Calculated properties

(2×2)-O_fcc/Ir(111) at θ_O = 0.25, surface Ir atom (bonded to H and 9 Ir, and to Al of the adsorbate; 1.2 Å below the adsorbate-free surface's top heavy atom; one of 2 alike) beside reacted AlH3(NMe3) (split into C3H11AlN (on Ir and O) and H (on Ir)), surface concentration Γ = 0.98 nm⁻²
functional: r²SCAN ΔSCF on r²SCAN+rVV10 geometries
remark: its lab check passed, but had no case like this; other products may be lower
core-level Ir 4f7/2 binding energy (from the Fermi level, calibrated to one measured line): 60.79 eV
core-level Ir 4f7/2 binding-energy shift (relative to the substrate's own line): -0.02 eV
initial-state part of the Ir 4f7/2 shift (relative to the substrate's own line): -0.25 eV
final-state (screening) part of the Ir 4f7/2 shift (relative to the substrate's own line): 0.23 eV